PBEsol on HSE06 geometries gives a vacant Si site neighboring F replacing C (VSi–FC) in 4H-SiC [P6_3mc, no. 186] (4H polytype, charge +2, spin 3/2, on the hexagonal site of Si and the quasi-cubic site of C, about Cs symmetry, nucleus: C with 4 Si at 1.87 to 1.90 Å, 2.91 Å from the atom with the most spin, mean of 2 alike) (remark: a state with opposed spins is lower; not HSE06's ground state) a ¹³C Fermi contact term a of 5.65 MHz, a b(¹³C) (where A∥ = a + 2b) of 1.86 MHz and an integrated spin magnetization in the atom's Voronoi volume of 0.053 electrons.
HSE06 hybrid DFT gives interstitial C (C_i) in baddeleyite-type HfO2 (charge +1, spin 1/2, about C1 symmetry, nucleus: C with 2 O at 1.41 to 1.42 Å and 2 Hf at 2.32 to 2.39 Å, part of the defect and with the most spin) a ¹³C Fermi contact term a of 122 MHz, a b(¹³C) (where A∥ = a + 2b) of 67.3 MHz, an integrated spin magnetization in the atom's Voronoi volume of 0.613 electrons, a site-projected net spin of s character (PAW sphere) of 0.028 electrons and a spin-up minus spin-down p occupation in the atom's PAW sphere of 0.335 electrons.
HSE06 hybrid DFT predicts that C on N's site next to a vacancy of N in wurtzite AlN [P63mc] (charge +3, spin 1/2, about Cs symmetry, nucleus: C with 4 Al at 1.89 to 2.08 Å, part of the defect and with the most spin) has a ¹³C Fermi contact term a of 24.5 MHz, a b(¹³C) (where A∥ = a + 2b) of 55.5 MHz, an integrated spin magnetization in the atom's Voronoi volume of 0.640 electrons, a site-projected net spin of s character (PAW sphere) of 0.015 electrons and a spin-up minus spin-down p occupation in the atom's PAW sphere of 0.324 electrons.
DD-PBE0 on HSE06 geometries predicts that a substitutional F atom (FC) in C [Fd-3m, no. 227] (charge -1, spin 1, about C3v symmetry, nucleus: C with 4 C at 1.52 to 1.55 Å, 2.33 Å from the atom with the most spin, mean of 3 alike) has a ¹³C Fermi contact term a of 18.9 MHz, a b(¹³C) (where A∥ = a + 2b) of 1.93 MHz and an integrated spin magnetization in the atom's Voronoi volume of 0.032 electrons.
HSE06 hybrid DFT gives interstitial C neighboring a substitutional Sb atom (C_i–Sb_Si) in Si-I (charge 0, spin 1/2, about Cs symmetry, nucleus: C with 3 Si at 1.77 to 1.80 Å, part of the defect, 1.77 Å from the atom with the most spin) (remark: rough, as it's sensitive to the k-mesh) a ¹³C Fermi contact term a of 1.78 MHz and a b(¹³C) (where A∥ = a + 2b) of 1.74 MHz.
PBEsol on HSE06 geometries gives C replacing Si neighboring Al replacing Si (CSi–AlSi) in α-quartz SiO2 (charge 0, spin 1/2, about C1 symmetry, nucleus: C with 3 O at 1.24 to 1.30 Å, part of the defect, 2.52 Å from the atom with the most spin) a ¹³C Fermi contact term a of -0.18 MHz, a b(¹³C) (where A∥ = a + 2b) of 0.87 MHz and an integrated spin magnetization in the atom's Voronoi volume of -0.001 electrons.
r2SCAN on HSE06 geometries predicts that interstitial C in beta-Si3N4 [P63/m] (charge 0, spin 1, about Cs symmetry, nucleus: C with 1 N at 1.40 Å and 3 Si at 1.86 Å, part of the defect, 1.4 Å from the atom with the most spin) (remark: in a test radical the isotropic part was over 25% off the all-electron value) has a ¹³C Fermi contact term a of -16.0 MHz and a b(¹³C) (where A∥ = a + 2b) of -0.80 MHz.
DD-PBE0 on HSE06 geometries predicts that an O interstitial neighboring C replacing Al (O_i–C_Al) in α-Al2O3 (charge +2, spin 1/2, about C1 symmetry, nucleus: C with 4 O at 1.37 to 1.41 Å, part of the defect, 2.83 Å from the atom with the most spin) has a ¹³C Fermi contact term a of -3.12 MHz, a b(¹³C) (where A∥ = a + 2b) of 0.94 MHz and an integrated spin magnetization in the atom's Voronoi volume of 0.001 electrons.